Calculated properties

Crystal; Theory; Remark; log10 of the high-pressure-limit unimolecular rate constant k∞ in s⁻¹ at 200 °C; log10 of the high-pressure-limit unimolecular rate constant k∞ in s⁻¹ at 300 °C; log10 of the high-pressure-limit unimolecular rate constant k∞ in s⁻¹ at 400 °C
gas-phase reaction GaH2Me → GaH + CH4; transition-state theory on CCSD(T)//PBE0-D3(BJ); not checked against measurements; -15.6; -10.4; -6.8